Simulation summary

Calculations on BiAgSr in Pnma, orthorhombic with DFT (PBEsol) yield a formation energy of -0.62 eV per atom. Calculations on FeV$_{11}$ in Immm, orthorhombic with HISS yield a density of states within about 0.4 eV of the Fermi level of 1.030 states/eV per atom.